First-principles data

| formula | symmetry | functional | remark | formation energy [eV atom⁻¹] |
|---|---|---|---|---|
| Pb₄CdZn₂STe₆ | Cm, #8 | PET-MAD-S 1.6 (machine-learned potential) | - | -0.47 |
| Rh₃Li₂NaTe₆ | R-3, #148 | optB88-vdW | doubtful: it includes the strain energy of another functional's geometry | -0.57 |
| Y4H11F | Cm | r²SCAN | - | -1.01 |
| SrCd2Sb2 | P-3m1 | MACE-MPA-0 (machine-learned potential) | - | -0.52 |
| TaCaNO₂ | P4mm, #99 | SCAN | - | -2.61 |
| TiCdBaSe₄ | P2₁/m, #11 | r²SCAN | - | -1.37 |
| Cu5Al3 | P3m1 | PET-OMat-S (machine-learned potential) | - | -0.03 |
| PtSbSe | Pmn2₁, #31 | LDA | - | -0.35 |